Simulation summary

[DFT-PBEsol] ZrTiPd2Cu2Al2 (P-4m2), Ti-site Sc (Sc_Ti), 1 in 4: DOS within ~0.4 eV of EF = 0.472 states/eV per atom
[MS2] NiRh2S4 (Fd-3m) (remark: doubtful: it includes the strain energy of another functional's geometry): ΔHf = -0.45 eV/atom
[DFT-PBEsol] WInO4 (P-3m1): volume = 18.0 Å^3/atom
[HISS] orthorhombic lanthanum indate, O-site P (P_O) (4-fold site), 1 in 24: computed largest eigenvalue gap in the neighborhood of the Fermi level = 2.281 eV, computed HOMO-LUMO energy gap ΔEHL = 2.281 eV, total spin magnetic moment of the cell = 1 Bohr magnetons, largest atomic spin magnetic moment = 0.501 Bohr magnetons
[PET-OMat-S+D3(BJ) (machine-learned potential)] CsTe (Pbam): volume = 43.9 Å^3/atom
[DFT-HSE06] IrRh2In3, thin film exposing the (010) face, about 13 Å thick ({110} on the underlying cubic axes): computed electronic band gap = 0.00 eV
[DFT-r2SCAN] Y2Pt3NiGe4 (C222), Y-site La (La_Y), 1 in 6: DOS within ~0.4 eV of EF = 0.506 states/eV per atom
[PET-OMAD-S (machine-learned potential)] NbV5Mo2 (I4/mmm), neutral antisite Nb on the vanadium sublattice (Nb_V) (next to 8 V), 32-atom cell, from the pure elements: formation energy E_f = 0.11 eV
[HSE12s] Li2TlAsI6 (R-3), (11-20) facet, 10.8 Å film: ionization energy = 6.63 eV
[N12] In4GaAlN6 (R3), neutral Cu interstitial (Cu_i), 24-atom cell: computed largest eigenvalue gap in the neighborhood of the Fermi level = 0.383 eV, computed HOMO-LUMO energy gap ΔEHL = 0.000 eV
[HISS] AlBAs2 (R3m): computed electronic band gap = 1.61 eV
[PET-OMat-S (machine-learned potential)] Ti2Mo3 (R-3m): ΔHf = -0.14 eV/atom
[DFT-r2SCAN] L21 TiCo2Al, Al-site Hg (Hg_Al), 1 in 8: unit cell dimension a = 5.827 Å, average distance from the dopant site to its 8 nearest neighbors = 2.619 Å, volumetric strain based on volume per atom = 1.447 %
[AM05] Sc2SbAsO8 (P-1) (remark: doubtful: it includes the strain energy of another functional's geometry): energy of mixing ΔE_mix (reference states: ScSbO4 and ScAsO4, both in space group P21/c) = 6.722 meV atom⁻¹
[MACE-MPA-0 (machine-learned potential)] La2Pt3IrSn4 (C222), neutral Sn-site vacancy (V_Sn) (site 1 of 3), 30-atom cell, from the pure elements: formation energy E_f = 1.86 eV
[OFR2] Pt2CuGa (P4/mmm): DOS within ~0.4 eV of EF = 0.237 states/eV per atom
[DFT-r2SCAN] Sc3RuAl3Sn2 (P-62m), Sc-site Lu (Lu_Sc), 1 in 9: substitutional energy = -0.01 eV
[DFT-HSE06] AgCu2 (P3112) (remark: doubtful: it includes the strain energy of another functional's geometry): ΔHf = 0.08 eV/atom
[DFT-PBEsol] La6GeSe5 (C2/m), (010) surface, 12.8 Å film: DOS within ~0.2 eV of EF = 0.554 states/eV per atom
[DFT (LDA)] Ir2Rh (Immm), (001) surface, 4.0 Å film: electron work function = 4.91 eV
[MACE-MPA-0 (machine-learned potential)] CuBiHfS4 (Imma), Hf-site Ti (Ti_Hf), 1 in 4: substitutional energy = 0.94 eV
[DFT-r2SCAN] TiSi3O8 (P2/m), N substituting for O (site 4 of 4), 6.25% N: total spin magnetic moment of the cell = 0.999 Bohr magnetons, largest atomic spin magnetic moment = 0.599 Bohr magnetons
[r2SCAN+D3(BJ)] Ga3Al4BN8 (Cm), neutral Al-site vacancy (V_Al) (site 3 of 3), 32-atom cell, from the pure elements (remark: doubtful: the cell, or its vacuum, may be too small for this result): formation energy E_f = 8.14 eV
[DFT-HSE06] Ca2Ir4ZnP3 (P-4m2), neutral Ca self-interstitial (Ca_i), 30-atom cell, from the pure elements (remark: doubtful: it includes the strain energy of another functional's geometry): formation energy E_f = 3.71 eV